Simulation summary

Task: estimate the r2SCAN+rVV10 result for ilmenite-type PrAlO3 (stress-free, space group R-3) (remark: not checked against measurements; the ilmenite-type cell's phonons weren't tested).
Answer: shortest lattice constant 5.286 Å, middle lattice constant 5.286 Å, longest lattice constant 15.048 Å, volume per formula unit 60.70 Å³ and largest displacement from an ideal site 0.19 Å

Q: What does r2SCAN+rVV10 give for SiH3(NiPr2) adsorbed on 4H-SiC(0001), with one OH on each top Si atom (coverage 1.02 per nm², intact) (remark: an idealized termination)?
A: The shortest nonbonded distance from adsorbate H to surface H is 2.11 Å.